First-principles data

Within r2SCAN+rVV10, Mo₃Sn₂O₈ (space group P3m1) is found to have a cell volume per atom of 14.9 Å^3/atom. OsMnRb₂H₆ (space group P3̄m1) was studied in r2SCAN+rVV10, where its cell volume per atom equals 15.8 Å^3/atom.